reaction Zr(CH3CH(CH2)CH3)I3* → Zr(CH3C(CH2)CH3)I3* + H* on Al-terminated D023-ZrAl3(110) | RPBE//rev-vdW-DF2 (remark: the barrier may be too low, as DFT didn't follow the whole path) | intrinsic activation energy of the surface step, from the adsorbed reactant: 0.53 eV
In-Ga-Zn oxide (amorphous, 3:1:2 metal atomic ratio), Ga atom (bonded to 4 O; 2.90 Å from the defect) at an O vacancy holding two H (charge 0; as two H on metals; the missing O was bonded to 1 In and 2 Zn; nearest metals Zn at 2.0 Å, In at 2.0 Å, Zn at 2.3 Å, In at 3.2 Å and Ga at 3.5 Å) | HSE06 on r2SCAN geometries (remark: such values missed their lab check; a learned potential made the glass) | ⁷¹Ga quadrupolar coupling constant C_Q: 12.5 MHz
4H-silicon carbide (space group P6$_3$mc, #186), hydrogen interstitial neighboring a vanadium atom occupying a silicon lattice site, 4H polytype, charge -2, spin 1, on the quasi-cubic site of Si, about Cs symmetry, nucleus: V with 1 H at 1.70 Å and 4 C at 2.05 to 2.10 Å, part of the defect and with the most spin | DD-PBE0 on HSE06 geometries | Voronoi spin population of the atom: 1.775 electrons
c-boron nitride, point defect V$_{B}$, net spin 3 μB at charge 0 and 2 μB at charge -1 | HISS (remark: such values missed their lab check) | full width at half maximum of the emission band at 0 K for hole capture at charge -1: 0.61 eV
amorphous Si2N2O with 1.7 NH2, 3.4 OH and 3.4 NH per nm², reaction NH2* + H2S → SH* + NH3 (surface group's replacement), 1.18 nm² cell | r2SCAN+rVV10 (remark: not checked against measurements; one patch of a glass that a learned potential made) | reactant E$_{ad}$ (negative for exothermic adsorption): -0.42 eV
AlN(0001) surface with three F atoms per four surface Al atoms, Cl atom (bonded to Al) of intact adsorbed AlCl3, coverage 1.00 per nm² | r2SCAN on r2SCAN+rVV10 geometries (remark: the slab has an unscreened polarization field; partly dissociated, with a bond stretched by over 18%; at best metastable, as a reacted form is lower; a bond of the surface opens) | ground-state partial charge on Cl from Bader analysis: -0.75 e | Bader charge on Cl in the core-hole state, including the charge of the hole: 0.08 e | Bader electrons gained by the adsorbate upon core-hole creation (overestimates the charge transfer): 0.12
first intermediate in the aqueous cleavage of the Si-C bond of Si(OH)2F-CH2SiH3 (a cluster model of SiC or SiCO) by NH2O⁻, 3 further explicit waters, etchant at 1 mol/L, associative path; at this point: adduct | ωB97M-V/SMD//B3LYP-D4 | Wiberg bond order (WBO) of the silicon–carbon bond to the leaving group: 0.72 | intrinsic atomic orbital (IAO) charge on the Si center: 1.82 e | IAO atomic charge on the departing C atom: -1.12 e
hydroxylated monoclinic ZrO$_2$ (-111) facet with 4.5 μ-OH groups per nm², surface Zr atom (bonded to 6 O and H; 1.3 Å below the adsorbate-free surface's top heavy atom) beside intact adsorbed SiH2I2, coverage 0.75 per nm² | PBEsol ΔSCF on r2SCAN+rVV10 geometries (remark: its lab check passed, but had no case like this; at best metastable, as a reacted form is lower; a bond of the surface opens; less sure for a transition metal in a compound) | Zr 3d5/2 binding energy shift relative to the substrate peak: 0.13 eV
hafnium oxide (HfO$_2$) (space group Pca2$_1$, #29), nearest-neighbor H$_{i}$–Ti$_{Hf}$ pair, in its lowest form at each charge | DFT-HSE06 (remark: not checked against measurements) | (-2/0) defect level above the top of the valence band: 4.33 eV | pressure derivative of the (0/-2) level position above the valence-band maximum: 10 meV/GPa | pressure coefficient of the depth of the (0/-2) charge transition level below the conduction band edge: -1 meV/GPa
the gas-phase ligand exchange TaH(CH3)3Cl + AlH3 → TaH2(CH3)3 + AlH2Cl | ωB97X-D3(BJ) | interatomic distance R(Ta-H) of the newly created bond in the first product: 1.77 Å | first-product Mayer bond order for the newly created Ta–H bond: 0.97 | Hirshfeld partial charge on the Ta atom of the first product: 0.64 e | r(Al–Cl) for the bond formed in the second product: 2.10 Å | Al–Cl Mayer bond order in the second product (new bond): 1.18 | net charge on Al in the second product from Hirshfeld population analysis: 0.52 e
clean Rh(111), band of the scissor of NH2 bonded to two Rh (2 modes per cell) at the reacting site after the step N2H4 → NH2* + NH2* (N2H4 dissociates at its N-N bond), 1.0 nm² cell | r2SCAN+rVV10 (remark: not checked against measurements; the product may have lower forms) | IR intensity per cell from the dynamic dipole normal to the surface: 53 km/mol
α-cristobalite SiO2(101) with 4.9 F per nm², ligand transfer F* + Sn(CH3)4 → CH3* + SnF(CH3)3, which hands CH3 to a top Si atom (originally bonded to 3 O and 1 F), 1.63 nm² cell | ωB97M-V//r2SCAN+rVV10 (remark: r2SCAN+rVV10 missed its lab check on barriers) | E$_a$ from the adsorbed state: 1.83 eV | energy of the TS referenced to the separated reactants: 1.40 eV | barrier for the reverse step, starting from the adsorbed products: 1.72 eV | max_(i<j) (E$_j$ − E$_i$) along the reaction path, including desorption: 1.83 eV
the second transition state in the aqueous cleavage of the Si-N bond of Si(NH2)3-NH2 (a cluster model of silicon nitride) by HF, 4 further explicit waters, etchant at 1 mol/L, associative path; at this point: Si-N breaks | ωB97M-V/SMD//B3LYP-D4 | Wiberg bond order (WBO) of the silicon–nitrogen bond to the leaving group: 0.13 | intrinsic atomic orbital (IAO) charge on the Si center: 1.83 e | IAO atomic charge on the departing N atom: -0.84 e
V_O near the a-ZrO$_2$/a-Al$_2$O$_3$ interface, 3.2 Å into the amorphous ZrO2 from interface 1, at a site bonded to 3 Zr | DFT-HSE06 (remark: one site in one model; the glass itself may hold the carrier; a lower structure may be missing; this method missed its lab check) | +2/0 trap level above the valence band edge of amorphous ZrO$_2$: 4.40 eV | (+2/0) charge transition level below the CBM of amorphous ZrO$_2$: 0.67 eV | +2/0 trap level above the valence band edge of amorphous Al$_2$O$_3$: 4.43 eV | (+2/0) charge transition level below the CBM of amorphous Al$_2$O$_3$: 1.01 eV
bare GaAs(110) surface, reaction AsH3(g) → AsH2* + H* (dissociative adsorption; AsH2 goes to the Ga atom and H to the P atom) at two bonded surface atoms (bare Ga and bare P), 1.35 nm² cell | HSE06-D3(BJ)//r2SCAN+rVV10 (remark: not checked against measurements) | pre-reaction adsorption energy, negative when bound: -0.85 eV | ΔE$_{rxn}$ from the separated reactants to the product: 0.09 eV | best-site reaction energy, separated reactants to product (best of the sites found): -1.29 eV
a shorted capacitor of polar (Pca21) Hf0.5Zr0.5O2 (111) between Pt(111) electrodes, 6 cation planes thick, ordered alloy, fcc Pt strained to fit the film, abrupt single-domain model, polarization counted from cubic fluorite, with 1/2 O added for each outermost cation at its top interface, polarized away from the top interface | r2SCAN+rVV10 (remark: not checked against measurements; an electrode reconstructed) | E$_z$ in the film (+z along the out-of-plane polarization): -5.3 MV/cm
O vacancy plus added NH near the interface between amorphous Al$_2$O$_3$ and the amorphous SiO$_2$ beneath it, 1.2 Å into the amorphous Al2O3 from interface 1 | HISS (remark: one site in one model; the glass itself may hold the carrier; the passivant doesn't stay bonded at the defect; an unsure charge correction; the same calculation in HSE06 missed its lab check) | +4/+3 trap level above the valence band edge of amorphous Al$_2$O$_3$: 0.48 eV
trimolybdenum silicide (Mo$_3$Si) (space group Pm-3n, #223), tin diffusion by exchange with a vacancy, on Mo's site, paired with a vacancy of Mo | DFT-r2SCAN (remark: not checked against measurements; an upper bound; activation energies built on it missed their lab check) | energy barrier for migration parallel to [010]: 3.51 eV | upper limit on the migration energy for diffusion in all three dimensions: 3.74 eV | peak energy of the highest impurity–vacancy exchange step, measured from the most strongly bound impurity–vacancy pair: 1.98 eV
amorphous Ga-Zn-O with Ga:Zn = 1:1, Zn atom (bonded to 4 O and 1 H; to 4 O without the defect; 1.99 Å from the defect) at interstitial H (charge -1; as H on metal; nearest metals Zn at 1.6 Å, Zn at 2.0 Å, Zn at 3.2 Å, Ga at 3.2 Å and Zn at 3.5 Å) | HSE06 on r2SCAN geometries (remark: such values missed their lab check; a learned potential made the glass; usually not the lowest form at this charge) | ⁶⁷Zn C_Q: 25.7 MHz
gallium nitride (GaN), nearest-neighbor V$_{N}$–Ca$_{Ga}$ pair, charge +1, spin 1/2, about Cs symmetry, nucleus: Ga with 3 N at 1.88 to 1.90 Å, with the most spin, mean of 2 alike | r2SCAN on HSE06 geometries (remark: the isotropic part lacks core polarization; in a test radical the isotropic part was over 25% off the all-electron value) | ⁶⁹Ga isotropic hyperfine coupling: 125 MHz | ⁶⁹Ga anisotropic hyperfine parameter b (A∥ = a + 2b): 35.5 MHz
In-Ga-Zn oxide (amorphous, 3:1:1 metal atomic ratio), Zn atom (neighbours O at 1.94, 1.98 and 2.08 Å; H at 1.61 Å; nearest metal Ga at 2.87 Å; 1.61 Å from the defect) at an O vacancy with one H 2.7 Å away (charge -1; as H on metal; the missing O was bonded to 2 In and 1 Ga; the metals nearest to the vacant site are In at 1.5 Å, Ga at 1.7 Å, In at 2.9 Å, Zn at 3.2 Å and In at 3.3 Å) | LAK ΔSCF on r2SCAN geometries (remark: not checked against measurements; a learned potential made the glass; metals trap two of the electrons, and in HSE06 such forms are almost never as stable as charge +1; includes a lasting rearrangement of the glass; without the cell's charged background, about 0.2 eV higher per unit of positive charge) | Zn 2p binding energy relative to the average for zinc in the defect-free film: -0.27 eV
gaseous Hf(NMe2)3(OMe), name: tris(dimethylamido)(methoxo)hafnium | binary-encounter-Bethe (BEB) theory on Hartree-Fock orbitals with an ωB97M-V threshold (remark: not checked against measurements) | k$_{iz}$ (Maxwellian, T$_e$ = 2 eV): 1.3e-15 m³/s | k$_{iz}$ (Maxwellian, T$_e$ = 3 eV): 8e-15 m³/s
clean Al(111), surface Al atom (bonded to 7 Al, and to Cl and Ta of the adsorbate; 0.3 Å above the adsorbate-free surface's top heavy atom) beside the adsorbed product of the step TaCl5 → TaCl4* + Cl*, coverage 0.91 per nm² | PBEsol ΔSCF on r2SCAN+rVV10 geometries (remark: its lab check passed, but had no case like this; the product may have lower forms) | Al 2p3/2 core-level binding energy relative to E$_F$ (calibrated against one experimental peak): 73.17 eV | Al 2p3/2 binding energy shift relative to the substrate peak: 0.52 eV
ZrO$_2$, tetragonal, S.G. P42/nmc, cation sites 3.12% Sr and 6.25% Nb, stress-free, one quasi-random Zr29Nb2SrO64 cell | DFT-r2SCAN (remark: not checked against measurements) | shortest pseudocubic lattice parameter: 5.097 Å | intermediate pseudo-cubic cell parameter: 5.112 Å | largest pseudocubic lattice parameter: 5.241 Å
adlayer of MeCp on Si-terminated HfSi(210) (axes b < c < a), 2.14 nm² cell | rev-vdW-DF2 | work function of the adsorbate-covered surface at 0.5 per nm²: 4.19 eV | mean atoms-in-molecules (Bader) net charge per adsorbate at 0.5 per square nanometre: -0.52 e | work function of the adsorbate-covered surface at 0.9 per nm²: 4.03 eV | mean atoms-in-molecules (Bader) net charge per adsorbate at 0.9 per square nanometre: -0.53 e | work function of the adsorbate-covered surface at 1.4 per nm²: 3.93 eV | mean atoms-in-molecules (Bader) net charge per adsorbate at 1.4 per square nanometre: -0.55 e
rutile-phase TiO$_2$ containing 1 Ga and 1 Sb in place of Ti atoms per 16 formula units, lowest arrangement found, stress-free, space group Fmm2, the ideal rutile cell's axes a ≤ b | r2SCAN+rVV10 (remark: not checked against measurements) | lattice constant a: 4.589 Å | unit-cell edge length b: 4.589 Å | c lattice parameter: 2.962 Å | volume per f.u.: 31.19 Å^3 | largest departure of a unit-cell angle from 90°: 0.1 °
aqueous [Cd(C6H4O2)2(H2O)2]²⁻, distorted trigonal bipyramidal, singlet, ligand bound by 3 phenolic O; ligand, in any protonation state: catecholate | B3LYP-D4/C-PCM with no outer waters | highest harmonic frequency: 3806 1/cm
amorphous Si3N4 with 4.3 NH2 and 4.3 NH per nm², etch step (*N)2SiF2 + HCl(g) → (*N)SiClF2 + *NH (HCl breaking the Si-N back bond; once the site has reacted with 1 HF), at the Si that starts bonded to F at 1.59, F at 1.61, N at 1.73 and N at 1.75 Å, whose 1.73 Å bond breaks, 1.16 nm² cell | transition-state theory on rev-vdW-DF2//r2SCAN+rVV10 (remark: r2SCAN+rVV10 missed its lab check on barriers; a higher saddle may lie on the way; a proton is already shared or passed in the adsorbed state; its edge-sharing tetrahedra may be unusually reactive; one patch of a glass that a learned potential made; one site of one small amorphous model; the surface is metastable, as it has a lower form) | log10 k (k in s⁻¹, reaction from the adsorbed state, 25 °C): -16.6 | log10 k (k in s⁻¹, reaction from the adsorbed state, 250 °C): -4.3 | log10 k (k in s⁻¹, reaction from the adsorbed state, 600 °C): 2.3
MgSe$_2$Zn (space group P-4m2, #115), point defect Ni$_{Zn}$, an ordered alloy | r2SCAN+rVV10 with HSE06 band edges (remark: this method missed its lab check on levels) | zero-phonon transition energy for hole capture by the q = -1 defect: 2.29 eV | relaxation energy E$_{rel}$ (hole capture, initial charge -1): 0.23 eV | mean phonon energy ħω for hole capture at q = -1: 32 meV | lower bound on the Huang–Rhys factor S for hole capture in charge state -1: 7.1 | classical energy barrier for hole capture by multiphonon emission at charge -1: 4.62 eV | full width at half maximum of the emission band at room temperature for hole capture at charge -1: 0.27 eV
Ru(cymene)(chd) adsorbed on Ru(0001) precovered with 7.5 O per nm², 1.59 nm² cell, chd: 1,3-cyclohexadiene, cymene: p-cymene | rev-vdW-DF2 (remark: this method missed its lab check on clean surfaces; includes a transfer of charge that depends on the cell, and is probably overstated; it binds differently on the clean surface) | adsorption energy difference from the bare surface (positive if weaker): 0.59 eV
amorphous In-Zn-O with In:Zn = 1:5, O atom (bonded to 4 Zn; 3.78 Å from the defect) at interstitial H (charge +1; as a hydroxyl; nearest metals Zn at 2.2 Å, Zn at 2.4 Å, Zn at 2.5 Å, Zn at 2.6 Å and Zn at 3.0 Å) | LAK on r2SCAN geometries (remark: such values missed their lab check; a learned potential made the glass; includes a lasting rearrangement of the glass) | NQCC C_Q for ¹⁷O: 0.80 MHz
β-Ga2O3 (C2/m) with Mn on 4.17% of the Ga sites (1.6×10²¹ cm⁻³), periodic array of neutral dopants, site beside 6 O, at the undoped r2SCAN lattice, site symmetry m, no spin-orbit coupling | DFT-r2SCAN (remark: not checked against measurements; another form is close in energy, and other methods may prefer it) | calculated mean position of the lowest impurity band in the majority spin channel within the gap above E$_{VBM}$: 0.05 eV | calculated low-energy edge of the first majority-channel impurity band in the forbidden gap, referenced to the valence band edge: 0.01 eV | calculated top of the lowest majority-spin impurity band in the gap above the valence band edge: 0.080 eV | occupancy f of the lowest majority-spin impurity band (IB) in the gap: 100 % | share on Mn of the lowest majority-spin impurity band in the gap: 28 % | projection onto Mn's neighbours of the lowest-lying spin-majority in-gap impurity band: 32 %